Calculated properties

PET-OMat-S+D3(BJ) (machine-learned potential) gives a neutral Bi interstitial in demicheleite-(Cl) (bismuth sulfochloride) (space group Pnma) (relative to the pure elements, supercell of 24 atoms) a defect formation energy of 1.9 eV.